Computed values

[r2SCAN meta-GGA] YCuPb (P63mc): magnetic moment = 0.00 μB per atom
[r2SCAN+D4] WXeOF6 (P1): magnetic moment = 0.00 μB per atom
[r2SCAN+U] Al2V3Mo7O18 (P3): magnetic moment = 0.03 μB per atom
[r2SCAN meta-GGA] Pb3ZrS2 (P-3m1): magnetic moment = 0.00 μB per atom
[r2SCAN meta-GGA] YCoAl4 (Pmma): magnetic moment = 0.00 μB per atom
[r2SCAN meta-GGA] Gd2O3 (Ia-3): magnetic moment = 0.00 μB per atom
[GGA-PBE] Cs10Cu2Te2Se5 (P-3m1): magnetic moment = 0.00 μB per atom
[r2SCAN meta-GGA] W3CrSi8 (P4/mmm): magnetic moment = 0.00 μB per atom
[PBE0] MgThF6 (Fm-3m): magnetic moment = 0.00 μB per atom
[DFT-LDA] NbSe2 (P63/mmc): magnetic moment = 0.00 μB per atom
[r2SCAN+rVV10] RbCuRu2O6 (P-1): magnetic moment = 0.00 μB per atom
[r2SCAN meta-GGA] Ta4VSb4 (I4/m): magnetic moment = 0.00 μB per atom